| compound | system | functional | remark | interatomic distance from the attacked Ti center to the leaving-group O [Å] | d(Ti–H) between the attacked atom and the attacking atom from the molecule [Å] | internuclear distance r between the attacking and transferred H atoms of the molecule [Å] | distance between the leaving O and the transferred H [Å] |
|---|---|---|---|---|---|---|---|
| SrTiO₃ in non-crystalline form | reaction Ti-O + H2 → Ti-H + H-O of one molecule with one Ti-O bond, at one 1.98 Å bond picked for a low transition state, with the attacked Ti bonded to 5 O, and the leaving O to 3 Ti and 1 Sr at angles of 96°, 107° and 156° to the bond, with the molecule beside it, before it reacts | r²SCAN+rVV10 | a learned potential made the glass; other bonds change too | 1.98 | 2.65 | 0.77 | 2.17 |